Calculated properties

Q: What does r²SCAN give for ordered In0.5Ga0.5P0.5Sb0.25As0.25 in P2?
A: The E_form is -0.32 eV/atom.